HSE gives Ag on Si's site in 3C-SiC in F-43m (3C polytype, charge 0, spin 3/2, about Td symmetry, nucleus: Si with 4 C at 1.89 Å, 5.34 Å from the atom with the most spin, mean of 12 alike) a Voronoi spin population of the atom of 0.000 electrons.
HSE gives Ti on Hf's site next to interstitial H in HfO2 in Pca21 (charge -2, spin 1/2, about C1 symmetry, nucleus: Hf with 7 O at 2.02 to 2.30 Å, 3.72 Å from the atom with the most spin) (remark: the electron may be partly the host's own) a Voronoi spin population of the atom of 0.002 electrons and a d-orbital spin population in the atom's PAW sphere of 0.002 electrons.